Computed values

| compound | symmetry | system | theory | result |
|---|---|---|---|---|
| Ca3Al2F12 | Ia-3d | - | r2SCAN | D_calc 3.12 g/cm^3; signed distance to the hull of all other phases (positive above) 57 meV per atom; cohesion energy 5.42 eV/atom |
| TiNb4Te2S6 | P6_3/mmc, no. 194 | - | r2SCAN | shear modulus μ 62 GPa; Young's modulus 146 GPa |
| Ba3Mn3O7 | C2/c, no. 15 | - | r2SCAN | cell volume per atom 14.6 Å³/atom |
| Zn3CoTaN4 | Pnma | - | r2SCAN | net spin moment 0.00 μ_B/atom |
| Y2Cu3As4 | P4mm | - | r2SCAN+rVV10 | enthalpy of formation -0.75 eV/atom |
| Y2CuHfO6 | P2_1/m, no. 11 | - | r2SCAN | D_calc 7.11 g/cm^3; signed distance to the hull of all other phases (positive above) 73 meV per atom; cohesion energy 6.74 eV/atom |
| Au6AlSi | C2/c | - | r2SCAN | calculated E_gap 0.00 eV |
| niobyl phosphate (NbO(PO4)) | C2/m, no. 12 | - | HSE06 | calculated smallest direct gap 4.65 eV |
| La7Mo7O30 | R-3, no. 148 | - | r2SCAN+U | shear modulus μ 55 GPa; Young's modulus 143 GPa |
| LiAlH4 | Pnc2 | (010) surface | r2SCAN | E_surf 0.51 J/m² |
| Mn2AuGa | Fm-3m | - | r2SCAN | enthalpy of formation -0.22 eV/atom |
| AgMg2F6 | C2/m, no. 12 | - | r2SCAN | enthalpy of formation -2.94 eV/atom |
| AlB3C3 | R-3c, no. 167 | - | r2SCAN | D_calc 2.57 g/cm^3; signed distance to the hull of all other phases (positive above) 106 meV per atom; cohesion energy 6.46 eV/atom |
| Co4Ni4Pd | I4/mmm, no. 139 | - | r2SCAN | incompressibility 214 GPa |
| Zr2TiC3 | P-3m1 | - | PBEsol+DMFT at 600 K with a fixed double counting, paramagnetic | calculated paramagnetic-phase band gap from dynamical mean-field theory 0.0 eV; ratio of the DMFT effective mass to the band mass 1.02; linear specific-heat coefficient γ (DMFT, per f.u.) 2.2 mJ/(mol K²); highest DMFT-calculated instantaneous local moment along the quantization axis 1.47 Bohr magnetons; largest dynamically screened local magnetic moment along a single axis in the paramagnetic phase (DMFT) 0.03 Bohr magnetons |
| Bi4TeS5 | P2_1/m, no. 11 | - | r2SCAN+rVV10 | calculated smallest direct gap 1.38 eV |